Calculated properties

Compound & Symmetry & Case & Functional & Remark & Result \\
\hline
GaInAsBi & R3m & - & PET-OMAD-S (machine-learned potential) & - & K$_{0}$ 46 GPa \\
GeSn2C2 & Imm2 & - & rev-vdW-DF2 & - & DOS near E$_{F}$ (about ±0.2 eV) 0.358 states/eV per atom \\
RbCuMnN$_{2}$ & P-4m2 & - & PBEsol & - & computed energy band gap 0.00 eV \\
InGa3B2N6 & P3m1 & - & PBEsol & - & ρ$_{calc}$ 5.860 g/cc; nearest-neighbor distance averaged over all atoms 1.776 Å; cell parameter a 3.042 Å; unit-cell edge length c 15.20 Å; mean B-site bond distance (CN = 4) 1.750 Å \\
BaSrTi2O6 & P4/mmm & +1.2% biaxial strain in the (100) plane & PBE & doubtful & hole conductivity effective mass (directional harmonic mean) 1.186 m_0 \\
Mg$_{2}$CdZn$_{5}$Te$_{8}$ & R3m & - & PET-OMat-S (machine-learned potential) & - & elastic modulus C$_{44}$ 14.07 GPa; polycrystalline Poisson's ratio ν (Hill average) 0.310; longitudinal acoustic velocity (polycrystalline average) 3.526 km/s; aggregate shear-wave velocity V$_{S}$ 1.850 km/s; θ$_{D}$ from elastic constants 194.8 K \\
Mg$_{2}$Cd$_{3}$Hg$_{3}$Se$_{8}$ & P222 & - & r²SCAN & - & hole conductivity effective mass (directional harmonic mean) 0.221 m_0 \\
Sb2SeTe2 & - & sheet, +1% uniaxial strain along a shortest lattice vector & PBE & - & VBM depth below vacuum 5.07 eV \\
Nb4InC3 & P63/mmc & -1.6% uniaxial strain along [0001] & SevenNet-l3i5 (machine-learned potential) & - & E$_{strained}$ − E$_{unstrained}$ 3.146 meV/atom; σ$_{uniaxial}$ (tensile > 0) -4.617 GPa \\
GeSi3 & R3m & -1% biaxial strain in the (0001) plane & PBE & - & E$_{strained}$ − E$_{unstrained}$ 2.671 meV/atom; mean in-plane stress σ$_{∥}$ (positive = tensile) -2.054 GPa \\
Ga5AlN5P & P3m1 & - & r2SCAN+D3(BJ) & - & computed energy band gap 0.00 eV \\
Pb4SnSeTe4 & R3m & - & r²SCAN & doubtful: it includes the strain energy of another functional's geometry & formation energy per atom -0.49 eV per atom \\
eta-Cu2In & P63/mmc & on the lattice of Ni2In & PW91 & - & DOS near E$_{F}$ (about ±0.2 eV) 0.192 states/eV per atom \\
SnSi$_{3}$O$_{8}$ & C2/m & uniaxial strain ε = -1% along [010] & PET-OMat-S (machine-learned potential) & - & E$_{strained}$ − E$_{unstrained}$ 1.387 meV/atom; σ$_{uniaxial}$ (tensile > 0) -4.878 GPa \\
CdCuW$_{2}$O$_{8}$ & P2 & - & PBEsol & - & mean Cu-site bond distance (CN = 6) 2.119 Å \\
LiZnNbO$_{4}$ & P4$_{3}$22 & using the LiMnNbO$_{4}$ cell parameters & PBE0 & - & computed energy band gap 6.41 eV \\